DFT results

crystal	space group	case	theory	remark	formation energy [eV/atom]
Ca3MgCuSe5	Imm2	-	LDA	doubtful: it includes the strain energy of another functional's geometry	-1.39
Ba3Zn2NiO6	C2	-	LDA	doubtful: it includes the strain energy of another functional's geometry	-2.10
Cu1 Pd2 Ta1	P4/mmm, tetragonal	-	r2SCAN	-	-0.25
Br1 Cl3 F2 Sn1 Tl2	C2, monoclinic	-	r²SCAN+rVV10	-	-1.64
ordered W$_{0.8}$Mo$_{0.2}$Si$_2$	C2/m, monoclinic	-	HSE06	doubtful: it includes the strain energy of another functional's geometry	-0.41
Re1 S1 Se3 W1	Pmn2$_1$, orthorhombic	-	LDA	doubtful: it includes the strain energy of another functional's geometry	-0.45
V3Cr5	P4/mmm	-	r²SCAN+rVV10	-	0.06
HfTaAu	P4/nmm	-	PBEsol	-	-0.35
S4 Sc3	Cmmm, orthorhombic	-	WC	-	-2.21
O3 Sr1 Tc1	C2/m, monoclinic	-	HSE06	doubtful: it includes the strain energy of another functional's geometry	-2.09
TiWSi4	C2/m	-	optPBE-vdW	doubtful: it includes the strain energy of another functional's geometry	-0.13
La1 O4 V1	P4/nbm, tetragonal	-	PBEsol	-	-3.02
SrY4Se5	R-3m	-	r²SCAN+rVV10	-	-2.12
Ag1 Au1 Sc1 Y1	F$\bar{4}$3m, cubic	-	mBEEF	doubtful: it includes the strain energy of another functional's geometry	-0.72
Mo1 Nb1 S4	Cm, monoclinic	isolated sheet, 1 layer thick	r²SCAN+D3(BJ)	-	-1.06
Au2 Ba2 O1 Sr2	I4/mmm, tetragonal	-	r2SCAN	-	-1.19
HgZnSTe	P-4m2	-	SG4	-	-0.27
Ca3 O8 Sr1 Zn4	Pm, monoclinic	-	r2SCAN	-	-2.39
Pd3 V1	Pm$\bar{3}$m, cubic	-	HSE06	not the ground state; doubtful: it includes the strain energy of another functional's geometry	-0.48
N2 Rb1 V1	I$\bar{4}$2d, tetragonal	-	PBEsol	doubtful	-0.86
Al3 As4 B2 In3 Sb4	C2, monoclinic	-	r2SCAN	-	-0.06
Cu1 Ge2 La2 Ni1	P$\bar{6}$m2, hexagonal	-	MS1	doubtful: it includes the strain energy of another functional's geometry	-0.71
wurtzite-derived Zn$_2$SbN$_3$	-	-	PET-OMAD-S (machine-learned potential)	-	0.06
Ti4ZnGeC2	P-6m2	-	r2SCAN	-	-0.80
Bi4Al3GaO12	P2	-	r2SCAN	-	-2.17
Cd3 Mg1 S3 Se1	Pmmm, orthorhombic	-	PBEsol	-	-0.72
F5 Ni1 Y1	C2/c, monoclinic	-	PBEsol	not the ground state	-3.02
Cd1 Mg1 S1 Se1	Pmn2$_1$, orthorhombic	-	SevenNet-l3i5 (machine-learned potential)	-	-0.98
As2 Mo1 Sc6	P$\bar{6}$2m, hexagonal	-	HSE06	doubtful: it includes the strain energy of another functional's geometry	-0.77
Sc2C	P-3m1	-	PBEsol	-	-0.46
Ba2 Ca1 Zn11	Immm, orthorhombic	-	r2SCAN	-	-0.20
C3 Nb3 Ti1	R3m, rhombohedral	-	HSE06	doubtful: it includes the strain energy of another functional's geometry	-0.72